DFT results

r²SCAN gives an isolated 1.11 nm thick (111) slab of iridium (Ir) [Fm-3m] (slab of 5 atomic layers, ordered O adlayer (7.8 atoms/nm²) on the top surface, 300 K, transport along [10-1]) (remark: not checked against measurements; for the clean film: its moments are unsure) a ratio to the clean film's ballistic conductance (along the same crystal direction) of 0.827.